DFT results

DFT (r2SCAN) run on CdGeIn2N4 in Pmn21, No. 31 finished: ρ = 6.81 g cm⁻³, energy relative to competing phases = -3 meV atom⁻¹, energy of cohesion = 3.70 eV/atom
DFT (r2SCAN) run on (21-30) InZr2 surface in P63/mmc, No. 194 finished: specific surface energy = 1.65 J/m²
hybrid DFT (HSE06) run on kyanite-type Al2GeO5 in P-1 finished: calculated band gap E_g = 6.04 eV
hybrid DFT (HSE06) run on PbGa3Te3I2 in P3m1 finished: calculated band gap E_g = 1.06 eV
a hydrogen-like model (on r2SCAN's band mass) run on GeSi11As in Cm, P on Si's site (remark: a hydrogen-like estimate) finished: dopant donor level below the CBM = 0.04 eV, trap depth of the deepest defect level, relative to the nearest band edge = 0.04 eV
hybrid DFT (HSE06) run on AuInS2 in R-3m, No. 166 finished: calculated band gap E_g = 1.84 eV
DFT (r2SCAN) run on Hf3Mg4N8Sc in R-3m, No. 166 finished: net spin moment = 0.00 μB per atom
DFT (r2SCAN) run on (100) Hf11N15 surface in C2/m, No. 12 finished: E_vac − E_VBM = 4.59 eV
r2SCAN, initial state alone run on MgHf2N3 in Immm, element: N finished: mean N 1s core-electron binding energy (CEBE) neglecting final-state effects = 396.88 eV, span of 1s core-level energies over all nitrogen sites without final-state effects = 0.14 eV
r2SCAN+rVV10 run on Nb2S4SeSn in P-1, No. 2 finished: largest local moment = 0.40 μB, magnetization = 0.00 T, absolute spin polarisation at the Fermi level = 0.00 %, energy of the lowest non-ferromagnetic order relative to the ferromagnetic state = -11 meV per magnetic atom
DFT (r2SCAN) run on MoO4Zr in I41/amd, No. 141, start: r²SCAN finished: energy gap E_g of the r²SCAN calculation used as input to G₀W₀ = 1.74 eV
HSE06, as a correction to r2SCAN+rVV10 run on (101) AgAl2NaSe4 surface in I-4, No. 82, against: water (remark: from the mean of two faces 1.0 eV apart) finished: ionization energy (HSE06) = 6.14 eV, EA (HSE06) = 3.30 eV
DFT (r2SCAN) run on Al3CoScZr in P-3m1, No. 164 finished: B_0 = 116 GPa
DFT (r2SCAN) run on Ni2VPb in I4/mmm, (001) surface, slab: large finished: H adsorption energy (r2SCAN) = -0.38 eV, OH adsorption energy using the regularized-restored SCAN (r²SCAN) functional = 0.66 eV, E_ads(H) − E_ads(OH) (r²SCAN) = -1.04 eV
r2SCAN+rVV10 run on 6H-SiC in P63mc, (20-21) surface (remark: may be polar) finished: specific surface energy = 3.80 J/m² [lab value: SiC (hexagonal, P63mc): mean surface energy 3 J/m²]
DFT (r2SCAN) run on LuCdZn2As3 in P-3m1 finished: net spin moment = 0.00 μB per atom
DFT (r2SCAN) run on C6TaZr5 in C2/m, No. 12 finished: ρ = 7.74 g cm⁻³, energy relative to competing phases = -6 meV atom⁻¹, energy of cohesion = 7.82 eV/atom, electronic DOS g(E_F) = 0.17 per eV per atom
HSEsol run on Bi12In19IrO48 in R-3, No. 148 finished: E_form = -1.38 eV/atom
a learned potential, on slabs that it relaxed and DFT didn't run on Sc4AlN2Cl in P63/mmc, face: (0 0 1) finished: Wulff-averaged surface energy from slabs optimized by a machine learning interatomic potential without DFT relaxation = 0.71 J/m², fractional contribution of the dominant facet family to the Wulff surface area, using MLFF-relaxed rather than DFT-relaxed slabs = 67 %, Wulff shape flatness (MLIP-relaxed slabs, no DFT relaxation) = 3.75, elongation of the Wulff polyhedron based on surface slabs relaxed by a machine-learned force field instead of DFT = 1, Wulff particle sphericity Ψ (surface slabs relaxed by a machine-learning force field, not DFT) = 0.67, relative area of the {001} form in the equilibrium morphology (slabs optimised with a machine-learning force field, not by DFT) = 67 %
PBEsol, at the ground state's structure run on BCCaO6Y in P2/c, No. 13 finished: estimated energy separation from the Ce³⁺ 5d state to the conduction band minimum = 0.65 eV
DFT (r2SCAN) run on AsNdOZn in P4/nmm, No. 129 finished: E_form = -2.01 eV/atom
DFT (r2SCAN) run on CoFe5N6 in C2, No. 5 finished: shear modulus = 57 GPa, Young's modulus (Y) = 153 GPa
hybrid DFT (HSE06) run on MgO30Ti12Zn5 in Pm, No. 6 finished: calculated band gap E_g = 4.32 eV
DFT (r2SCAN) run on Nb4Si3V in I4/mcm, No. 140 (remark: the magnetic order is undecided) finished: largest local moment = 0.40 μB, magnetization = 0.00 T, absolute spin polarisation at the Fermi level = 0.00 %, energy of the lowest non-ferromagnetic order relative to the ferromagnetic state = -1 meV per magnetic atom